{"formula": "monoclinic HfO2", "sg": "P21/c", "case": "C on O's site, on the O site with 4 Hf neighbours at a mean 2.20 Å, net spin 1 μB at charge -1 and 0 μB at charge -2", "xc": "HISS", "remark": "one charge is never the lowest (negative U); the host also self-traps holes; such barriers missed their lab check, and real ones can be far lower", "Marcus barrier for hole capture in charge state -2 [eV]": 1.66}
{"formula": "Si", "case": "platinum-gallium pair (Pt_{Si}–Ga_{Si}), net spin 1 μB at charge 0 and 0 μB at charge -1", "xc": "DD-r2SCAN", "remark": "the spin is unsure; such barriers missed their lab check, and real ones can be far lower", "Marcus electron-capture barrier, q = 0 [eV]": 0.06, "Marcus barrier for hole capture in charge state -1 [eV]": 0.55}
{"formula": "GaN", "case": "hydrogen-vacancy pair (H_{i}–v_{N}), net spin 1 μB at charge +1 and 0 μB at charge 0", "xc": "HSE06", "remark": "one charge is never the lowest (negative U); such barriers missed their lab check, and real ones can be far lower", "Marcus electron-capture barrier, q = +1 [eV]": 0.00, "classical h⁺ capture barrier (CCD curve crossing, q_initial = 0) [eV]": 0.39, "Marcus barrier for hole capture in charge state 0 [eV]": 0.23}
{"formula": "4H-SiC", "case": "cobalt on the silicon site (Co_{Si}), on the hexagonal site of Si, net spin 3 μB at charge 0 and 4 μB at charge -1, in a metastable form at charge 0", "xc": "HSE06", "remark": "the spin is unsure; such barriers missed their lab check, and real ones can be far lower", "Marcus barrier for hole capture in charge state -1 [eV]": 0.30}
{"formula": "α-quartz SiO2", "sg": "P3_221, #154", "case": "vacancy-sulfur pair (v_{O}–S_{O}), net spin 1 μB at charge -1 and 0 μB at charge -2, in a metastable form at charge -2", "xc": "r2SCAN", "remark": "the same atoms are lower as another defect; one charge would lose its carrier to a band; from an extrapolated curve; such barriers missed their lab check, and real ones can be far lower", "Marcus electron-capture barrier, q = -1 [eV]": 0.63}